| compound | space group | case | observed | theory | result |
|---|---|---|---|---|---|
| V<sub>6</sub>AuAl<sub>5</sub> | Immm | - | - | DFT-r2SCAN | product of resistivity and electron mean free path along the least favourable axis 43.2 ×10⁻¹⁶ Ω m² |
| SrAl2Te4 | Cccm | - | - | r2SCAN+rVV10 | density of states effective mass for electrons 0.32 m_0; effective conduction band density of states (300 K) 4.4e+18 per cm³; CB1–CB2 separation 0.89 eV; hole mass 0.64 m_0; m*<sub>DOS</sub>,h 1.4 m_0; 300 K effective density of valence-band states N<sub>V</sub> 4.1e+19 per cm³ |
| Hf<sub>3</sub>Pt<sub>2</sub>CuZn<sub>3</sub> | P-62m | - | - | DFT-r2SCAN | hafnium 5d density of states at the Fermi energy per eV per hafnium atom 0.96; platinum 5d density of states at the Fermi energy per eV per platinum atom 0.19; copper 3d density of states at the Fermi energy per eV per copper atom 0.11; zinc 3d density of states at the Fermi energy per eV per zinc atom 0.012 |
| BaFe(SeO4)2 | P-1 | - | - | r2SCAN+U | stiffness matrix element C<sub>11</sub> 112 GPa; stiffness matrix element C<sub>12</sub> 37.5 GPa; stiffness matrix element C<sub>13</sub> 36.2 GPa; stiffness matrix element C<sub>22</sub> 105 GPa; stiffness matrix element C<sub>23</sub> 36.7 GPa; stiffness matrix element C<sub>33</sub> 60.3 GPa |
| MgZr<sub>2</sub>Rh | P4mm | - | - | DFT-r2SCAN | width of the photon-energy range with hyperbolic dispersion 0.00 eV; average interband contribution to Im(ε) in the 800–2500 nm range 43 |
| TlSrIn<sub>2</sub>Br<sub>5</sub> | Cmc2<sub>1</sub> | - | - | r2SCAN+rVV10 | electric field gradient V<sub>zz</sub> at Tl -9.55 ×10²¹ V/m²; asymmetry parameter of the electric field gradient at Tl 0.77; electric field gradient V<sub>zz</sub> at Sr -1.03 ×10²¹ V/m²; asymmetry parameter of the electric field gradient at Sr 1; modulus of the strontium nuclear quadrupole coupling e²Qq/h 7.60 MHz; highest NQR transition frequency for Sr 1.16 MHz |
| La<sub>2</sub>AsS | R-3m | - | - | r2SCAN+rVV10 | stiffness matrix element C<sub>11</sub> 137 GPa; stiffness matrix element C<sub>12</sub> 42.4 GPa; stiffness matrix element C<sub>13</sub> 58.6 GPa; stiffness matrix element C<sub>33</sub> 114 GPa; stiffness matrix element C<sub>44</sub> 64.1 GPa; stiffness matrix element C<sub>14</sub> 23.8 GPa |
| Rb<sub>2</sub>NpSi<sub>3</sub>O<sub>9</sub> | P6<sub>3</sub>/m | - | - | r2SCAN+U | magnitude of the spin contribution to the neptunium magnetic moment in the presence of SOC 2.50 Bohr magnetons |
| CsCl-type indium monotelluride | - | - | bulk modulus = 90.2 GPa (8-coordinate, high-pressure phase); InTe (tetragonal, I4/mcm): density = 6.29 g/cm³ | r2SCAN+rVV10 | shear elastic modulus 5.6 GPa; Young's modulus of elasticity 16.1 GPa; lateral contraction ratio ν 0.44; mass per unit volume 7.17 g cm⁻³; bulk modulus −V(∂P/∂V) 46.3 GPa; elastic anisotropy index Aᵁ 15 |
| Ca<sub>3</sub>Cu<sub>4</sub>Al<sub>4</sub> | I-43m | - | - | DFT-r2SCAN | abs. cross section per particle volume (small sphere in water, 400–700 nm) 21 μm²/μm³; abs. cross section per particle volume (small sphere in water, 700–1350 nm) 4.5 μm²/μm³ |
| C10H10AgBF4N4S | P21212 | - | - | r2SCAN+rVV10 | electric field gradient V<sub>zz</sub> at Ag -1.51 ×10²¹ V/m²; asymmetry parameter of the electric field gradient at Ag 0.27; electric field gradient V<sub>zz</sub> at B -0.028 ×10²¹ V/m²; asymmetry parameter of the electric field gradient at B 0.89; modulus of the boron nuclear quadrupole coupling e²Qq/h 0.028 MHz; highest NQR transition frequency for B 0.015 MHz |
| SrNb<sub>6</sub>Sn<sub>6</sub> | P6/mmm | Sn-119 Moessbauer spectrometry | - | DFT-r2SCAN | mean IS (vs. CaSnO<sub>3</sub> or SnO<sub>2</sub>) 1.83 mm/s |